- SrGeOTeSe (P212121): HSE06+D3 calculated least direct gap 2.77 eV, density 5.29 g/cm³, energy above competing phases 8 meV/atom
- layered perovskite potassium tetrafluorozincate: HSE calculated least direct gap 7.97 eV, density 3.33 g/cm³, energy above competing phases -5 meV/atom
- rubidium gold bromide RbAuBr2 (Pnma): HSE calculated least direct gap 4.20 eV
- silver tin telluride Ag2SnTe3 (Cc): r²SCAN calculated least direct gap 0.13 eV